Simulation summary

| Formula | Space group | Case | Functional | IP [eV] | expt. |
|---|---|---|---|---|---|
| Ag3P11 (20-1) surface | Cm, no. 8 | outermost layer P, subsurface Ag, from the bulk band edges | HSE | 5.2 | - |
| La3SnO6 | R-3 | (10-11) surface, ending in O over La, from the bulk band edges | HSE | 3.8 | - |
| CaB3O3(OH)5·H2O (212) surface | P-1, no. 2 | outermost layer H, subsurface OH (out of BO3H3), CaOH2 (out of CaBO3H2), half a layer of O, H, half a layer of O, BO2 (out of CaBO3H2), BO, BO3H3, 2 H, BO2H2 (out of BO3H3), BO, CaBO3H2, 2 O and H, from the bulk band edges | HSE | 7.1 | - |
| Cd4Te3Se | Pmm2 | (001) surface, ending in half a plane of Cd over TeSe, from the bulk band edges | r2SCAN+rVV10 | 5.4 | - |
| Na5VO5 | Pbcm | (111) surface, ending in half a plane of Na4O2 over 2 Na, from the bulk band edges | r²SCAN | 3.5 | - |
| MgB2S4O16 (11-1) surface | C2/c, no. 15 | outermost layer O, subsurface O, O, S and MgO, from the bulk band edges | r²SCAN | 9.9 | - |
| ordered Mg0.75Hg0.25Te (100) surface | P-43m, no. 215 | outermost layer half a layer of MgHg, subsurface 2 Te, from the bulk band edges | r2SCAN+rVV10 | 6.7 | - |
| Sr2ZnGe2O7 (100) surface | P-42_1m, no. 113 | outermost layer half a layer of ZnO, subsurface O, from the bulk band edges | HSE | 7.3 | - |
| orthorhombic FeTe2 (010) surface | - | outermost layer Te, subsurface Fe, from the bulk band edges | r²SCAN | 4.7 | - |
| ferroelectric KH2PO4 (010) surface | - | outermost layer H, subsurface O and O, from the bulk band edges | r²SCAN | 6.9 | - |
| Sr4SnSe5 (110) surface | I4, no. 79 | outermost layer SrSe, subsurface SrSe, SrSe and SrSe, from the bulk band edges | HSE | 4.3 | - |
| rock salt BaTe (210) surface | - | outermost layer half a layer of BaTe, subsurface BaTe, from the bulk band edges | r2SCAN+rVV10 | 4.6 | BaTe (cubic, Fm-3m): ionisation energy = 4.8 eV (298 K, photoelectric threshold) |
| Ca3MgTe4 (111) surface | P4/mmm, no. 123 | outermost layer half a layer of MgTe, subsurface CaTe, from the bulk band edges | r2SCAN+rVV10 | 4.8 | - |
| 2H-WTe2 | P63/mmc | (0001) surface, ending in Te over W, from the bulk band edges | HSE | 4.9 | - |
| KBiO2 | C2/c | (11-1) surface, ending in K over O, from the bulk band edges | HSE | 4.0 | - |
| Sr6CaSn(BO3)6 (31-42) surface | R-3, no. 148 | outermost layer Sr (out of Sr3B3O5), subsurface O, half a layer of O, half a layer of O, Sr2B3O5 (out of Sr3B3O5) and O, from the bulk band edges | r²SCAN | 5.6 | - |